Simulation summary

Crystal, Case, Functional, Remark, Reaction enthalpy at 298 K [eV]
reaction Ru(PF3)5(g) + 3 CH3CH2I(g) + 15 H2(g) → Ru(s) + 3 C2H4(g) + 5 PH3(g) + 15 HF(g) + 3 HI(g), -, ωB97M(2) with measured sublimation enthalpies, the same calculation in ωB97M-V missed its lab check, 12.78
reaction Ir(EtCp)(cod)(g) + 67/4 O2(g) → Ir(s) + 15 CO2(g) + 7 H2(g) + 7/2 H2O(g), "cod: 1,5-cyclooctadiene", CCSD(T) with measured sublimation enthalpies, -, -71.72
the reaction Mo(C6H6)(CO)3(g) + 3/2 O2(g) → Mo(s) + C6H6(g) + 3 CO2(g), -, ωB97M-V with measured sublimation enthalpies, this method missed its lab check, -8.42
reaction 3 MoCl4(g) + SiCl4(g) + 8 H2(g) → Mo3Si(s) + 16 HCl(g), -, CCSD(T) with measured sublimation enthalpies and rev-vdW-DF2's formation energy of the solid, -, -0.29
net deposition reaction NbI5 (g) + 13⁄2 SiH2I2 (g) -> NbSi2 (s) + 9⁄2 SiI4 (g) + 13⁄2 H2 (g), -, ωB97M(2) with measured sublimation enthalpies and rev-vdW-DF2's formation energy of the solid, the same calculation in ωB97M-V missed its lab check, -2.56
reaction Rh(CH2CHCH2)(CO)2(g) + 3/2 HCOOH(g) → Rh(s) + 3/2 CO2(g) + 3/2 C2H2(g) + 2 CO(g) + 5/2 H2(g), -, CCSD(T) with measured sublimation enthalpies, -, 3.13
the reaction 2 Ni(CH2CHCH2)Cp(g) + SiCl4(g) + 4 H2(g) → Ni2Si(s) + 2 CpH(g) + 2 CH3CHCH2(g) + 4 HCl(g), -, ωB97M(2) with measured sublimation enthalpies and rev-vdW-DF2's formation energy of the solid, the same calculation in ωB97M-V missed its lab check, 2.18
reaction 3 IrF6(g) + 19/2 SiH3N(CH3)2(g) → Ir3Si5(s) + 9/2 SiF4(g) + 19/2 HN(CH3)2(g) + 19/2 H2(g), -, ωB97M-V with measured sublimation enthalpies and rev-vdW-DF2's formation energy of the solid, this method missed its lab check, -48.93
reaction Ni(acac)2(g) + 2 Al(CH3)3(g) → Ni(s) + 2 Al(acac)(CH3)2(g) + C2H2(g) + 2 H2(g), acac: acetylacetonate, CCSD(T) with measured sublimation enthalpies, -, -1.67
reaction 4/3 AlH3(N(CH3)3)(g) + IrCl(CO)3(g) → IrAl(s) + 1/3 AlCl3(g) + 4/3 N(CH3)3(g) + 3 CO(g) + 2 H2(g), -, CCSD(T) with measured sublimation enthalpies and rev-vdW-DF2's formation energy of the solid, -, -1.45
the reaction NiCp(NO)(g) + 2/3 Si3H8(g) → NiSi2(s) + CpH(g) + 13/6 H2(g) + NO(g), -, ωB97M-V with measured sublimation enthalpies and rev-vdW-DF2's formation energy of the solid, this method missed its lab check, -2.13
reaction Ti(N(CH3)2)2Cl2(g) + 3 SiH2I2(g) → TiSi2(s) + 2 CH3NCH2(g) + SiCl2(g) + 4 H2(g) + 6 I(g), -, CCSD(T) with measured sublimation enthalpies and rev-vdW-DF2's formation energy of the solid, -, 13.90
reaction 1/2 [RhCl(CO)2]2(g) + 1/2 [AlCl3]2(g) + 2 H2(g) → RhAl(s) + 2 CO(g) + 4 HCl(g), -, CCSD(T) with measured sublimation enthalpies and rev-vdW-DF2's formation energy of the solid, -, 2.52